HSE06 predicts that a N_O-N_O pair in alpha-quartz silica (charge +1, spin 1/2, about C1 symmetry, nucleus: O with 2 Si at 1.59 to 1.63 Å, 2.74 Å from the atom with the most spin) has an isotropic ¹⁷O hyperfine constant A_iso of -5.51 MHz, an axial component of the ¹⁷O hyperfine tensor, (A∥ − A_iso)/2 of -2.18 MHz, a ¹⁷O nuclear quadrupole coupling e²Qq/h of -5.39 MHz, an electric field gradient asymmetry parameter of 0.15, a ∫(ρ↑ − ρ↓) dV over the atom's Voronoi cell of 0.011 electrons and a net s-electron spin within the atom's projector augmented-wave sphere of 0.001 electrons.